Within DFT-HSE06, a substitutional lithium impurity at the calcium site (LiCa) in calcium scandate (space group Fd3̄m, #227) is found to have a (0/+) defect level above the top of the valence band of 0.60 eV, a (0/+) defect level below the bottom of the conduction band of 4.97 eV, a (-/0) defect level above the top of the valence band of 0.77 eV and a (-/0) defect level below the bottom of the conduction band of 4.80 eV.